First-principles data

Calculations on the Cu_{Al} defect in aluminum antimonide (AlSb) with r²SCAN+rVV10 yield a Q_Bader(Cu), q = -1 of 0.02 e and a Q_Bader(Cu), q = -2 of -0.02 e. With LAK on r²SCAN geometries, we obtain for an In atom (with a share of the trapped electrons; neighbours O at 2.14, 2.24, 2.25 and 2.50 Å; nearest metal Zn at 2.92 Å; 3.23 Å from the defect) at interstitial H (charge -1; as a hydroxyl; nearest metals Zn at 2.4 Å, Zn at 2.5 Å, Zn at 2.5 Å, Ga at 2.5 Å and Zn at 2.9 Å) in amorphous multicomponent oxide with In, Ga and Zn cations in a mole ratio of 1:1:2 (remark: such values missed their lab check, which had only other elements; a learned potential made the glass; it may ionize in a larger cell; metals trap two of the electrons, and in HSE06 such forms are almost never as stable as charge +1) a ¹¹⁵In quadrupolar coupling constant C_Q of -286 MHz and a quadrupole asymmetry parameter η of 0.28. Calculations on an unsupported 6-cation-layer (001) slab cleaved from ferroelectric o-HfO2 (Pca21) (polar axis c, with 3 H2O taken up on each face per 26 Å² cell, faces named by its polarization as cut) with one-shot HSE06 on r²SCAN+rVV10 orbitals and geometries (remark: not checked against measurements; the film left that phase as it relaxed, and what it became depends on the search) yield a surface excess energy per unit area relative to the parent crystal and gaseous H2O at 0 K, averaged over both sides of -0.413 J/m² and a ΔE vs. bulk m-phase (P21/c) and free H2O at 0 K of -40.8 meV per cation. Calculations on an interfacial N dangling bond backed by three Ga, with F added, in SiO2 on the polar faces of GaN (1.1 Å into the GaN from interface 2, the N face, (000-1), of GaN against SiO2) with DFT-r2SCAN (remark: one site in one model; the site was built around H, so may be tight; a lower structure may be missing; not checked against measurements) yield an E_pass (vs. F2 molecules, EF at GaN midgap, exothermic if negative) of -1.38 eV and a passivation ΔE (exothermic negative) for reaction with HF giving off 1/2 H2, Fermi level at gap center of GaN of 1.44 eV.